crystal; symmetry; case; functional; remark; result; lab value
Mg2ScPd2; P-3m1; (10-11) surface, 12.7 Å film; PBEsol; -; density of states within about 0.2 eV of the Fermi level 0.581 states/eV per atom; -
trigonal Cu2Pt; P-3m1; (11-20)-oriented surface, 8.0 Å film; r2SCAN; -; density of states within about 0.2 eV of the Fermi level 0.561 states/eV per atom; -
trigonal Al2AgCo; P-3m1; (11-20)-oriented surface, 8.5 Å film; PBEsol; -; "density of states within about 0.2 eV of the Fermi level 0.625 states/eV per atom; spin polarisation near the Fermi level -29.11 %; largest spin moment on one atom 0.900 μB"; -
trigonal NbTiCAs; P-3m1; (11-20)-oriented surface, 4.9 Å film; PBEsol; -; density of states within about 0.2 eV of the Fermi level 0.552 states/eV per atom; -
Hf3TiP4; P3m1; -; r2SCAN; -; density of states within about 0.2 eV of the Fermi level 0.291 states/eV per atom; -
tetragonal AlFeGe; P4/nmm; (0 0 1)-oriented surface, 5.5 Å film; r2SCAN; -; density of states within about 0.2 eV of the Fermi level 0.731 states/eV per atom; -
trigonal Al5Ni; P-3m1; (10-10)-oriented surface, 7.3 Å film; PBEsol; -; density of states within about 0.2 eV of the Fermi level 0.484 states/eV per atom; -
tetragonal Ta4N5; I4/m; (1 0 0)-oriented surface, 3.4 Å film; PBEsol; -; density of states within about 0.2 eV of the Fermi level 0.312 states/eV per atom; -
Mg3RuRh2Sn3; P-62m; (10-10) surface, 19.5 Å film; PBEsol; -; density of states within about 0.2 eV of the Fermi level 0.515 states/eV per atom; -
tetragonal CoBaGe; P4/nmm; (1 0 1)-oriented surface, 14.8 Å film; PBEsol; -; "density of states within about 0.2 eV of the Fermi level 0.863 states/eV per atom; spin polarisation near the Fermi level -1.95 %; largest spin moment on one atom 0.044 μB"; -
orthorhombic PdYGe2; Cmcm; (0 0 1)-oriented surface, 6.4 Å film; r2SCAN; -; density of states within about 0.2 eV of the Fermi level 0.654 states/eV per atom; -
La8Ag2Al; C2/m; (110) surface, 14.8 Å film; r2SCAN-L; -; density of states within about 0.2 eV of the Fermi level 1.238 states/eV per atom; -
tetragonal SnInAu4Sb2; I4/mmm; (1 0 0)-oriented surface, 8.5 Å film; PBEsol; doubtful; density of states within about 0.2 eV of the Fermi level 0.445 states/eV per atom; -
rhombohedral CuSr2Ba; R-3m; -; r2SCAN; -; "density of states within about 0.2 eV of the Fermi level 1.052 states/eV per atom; mean Fermi velocity 2.604 10⁵ m/s"; -
tetragonal GaRh2CaGe; I4mm; (1 0 0)-oriented surface, 8.3 Å film; r2SCAN+SOC; -; density of states within about 0.2 eV of the Fermi level 0.547 states/eV per atom; -
tetragonal Mn2BaGe2; I4/mmm; (1 0 0)-oriented surface, 4.0 Å film; PBEsol+SOC; -; "density of states within about 0.2 eV of the Fermi level 0.587 states/eV per atom; largest spin moment on one atom 3.122 μB; largest orbital moment on one atom, in size 0.018 μB"; -
monoclinic GaFe5; C2/m; (0 1 0)-oriented surface, 8.0 Å film; r2SCAN; -; "density of states within about 0.2 eV of the Fermi level 0.613 states/eV per atom; spin polarisation near the Fermi level -32.93 %; largest spin moment on one atom 2.929 μB"; -
tetragonal FeCa4O5; I4/m; -; TASK; doubtful: the run may have ended in a false, metastable or unconverged electronic or spin state; "density of states within about 0.2 eV of the Fermi level 0.363 states/eV per atom; spin polarisation near the Fermi level -100 %"; -
tetragonal ZnMgSrGe2; I-4m2; -; LDA; -; density of states within about 0.2 eV of the Fermi level 0.338 states/eV per atom; -
orthorhombic V2TaSi6; C222; (0 0 1)-oriented surface, 19.2 Å film; LDA; -; density of states within about 0.2 eV of the Fermi level 0.564 states/eV per atom; -
cubic AlAg; Fd-3m; -; LDA (VWN); -; density of states within about 0.2 eV of the Fermi level 0.305 states/eV per atom; -
CoAg3Cu2; C2/m; -; HSE12; -; "density of states within about 0.2 eV of the Fermi level 0.217 states/eV per atom; spin polarisation near the Fermi level -5.02 %; largest spin moment on one atom 1.988 μB"; -
tetragonal Al2NiNb; I-4m2; -; r2SCAN; -; "density of states within about 0.2 eV of the Fermi level 0.825 states/eV per atom; mean Fermi velocity 3.082 10⁵ m/s"; -
tetragonal GaMnGe; I4/mmm; -; HSE06; -; "density of states within about 0.2 eV of the Fermi level 0.358 states/eV per atom; spin polarisation near the Fermi level -23.40 %; largest spin moment on one atom 3.383 μB"; GaMnGe (Cu2Sb type, P4/nmm): ordered moment 1.66 μB (for Mn, M(I) site)
Fe4Rh5Cu; P4/mmm; (101) surface, 11.7 Å film; r2SCAN; -; "density of states within about 0.2 eV of the Fermi level 0.441 states/eV per atom; spin polarisation near the Fermi level -47.58 %; largest spin moment on one atom 3.514 μB"; -
tetragonal FeMn2B2; P4/mbm; (1 0 1)-oriented surface, 6.4 Å film; HISS; -; "density of states within about 0.2 eV of the Fermi level 0.117 states/eV per atom; spin polarisation near the Fermi level 72.07 %; largest spin moment on one atom 3.838 μB"; -
Sc4ZrAg5; P4/mmm; -; LDA; -; density of states within about 0.2 eV of the Fermi level 0.994 states/eV per atom; -
rhombohedral Sc2SbS; R3m; (11-20)-oriented surface, 3.7 Å film; HSE06; -; density of states within about 0.2 eV of the Fermi level 0.424 states/eV per atom; -
monoclinic Pt6Rh2Ru; C2/m; (0 1 0)-oriented surface, 3.9 Å film; r2SCAN+SOC; -; density of states within about 0.2 eV of the Fermi level 1.628 states/eV per atom; -
SrNi4P2; -; (001) film, about 9 Å thick (on the ordered crystal's own axes), with Ba for the outermost Sr; r2SCAN; -; density of states within about 0.2 eV of the Fermi level 0.836 states/eV per atom; -
Ge5Te6; C2/m; (110) surface, 5.8 Å film; mTASK; doubtful: the cells may differ in a second way, such as a distortion that only some of them made, so their differences needn't come from the stated change; density of states within about 0.2 eV of the Fermi level 0.378 states/eV per atom; -
HfN; P63/mmc; (10-10) surface, 8.1 Å film; r2SCAN+D3(BJ); doubtful; density of states within about 0.2 eV of the Fermi level 0.318 states/eV per atom; -